Computed values

| Compound | Space group | Method | min. optical phonon freq. at Γ (imag. as negative) [1/cm] |
|---|---|---|---|
| wurtzite SiGe | P63mc | PET-OMAD-S (machine-learned potential) | 68.73 |
| MoAl2 | I4/mmm, #139 | DFT (PBEsol) | 246.8 |